rhombohedral Cl6 Sn1 Zr1 [R-3, #148] by WC (remark: doubtful) → directionally averaged hole effective mass (harmonic mean) 1.428 m_0
CsNaS [P42/mmc] by PBEsol → me* 0.33 m_0